Calculated properties

Calculations on monoclinic HgCoC4N4S4 (C2, No. 5) with PBEsol+U yield a largest spin moment on one atom of 2.680 μB.